{"compound": "Sc4As3Se", "space_group": "Cmmm", "method": "HSE06", "density of states within about 0.4 eV of the Fermi level [states/eV per atom]": 0.212}
{"compound": "BeZn3Te3S", "space_group": "R3m", "method": "PBEsol", "hole mass (harmonic mean over directions) [m_e]": 0.299, "shear modulus (Hill average) [GPa]": 28.83, "Young's modulus (Hill average) [GPa]": 74.13, "highest zone-centre vibration of the computed cell [cm⁻¹]": 445.6, "energy of mixing from BeZn3Te4 and BeZn3S4 in the P-43m structure [meV/atom]": 47.37, "Poisson's ratio (Hill average)": 0.286}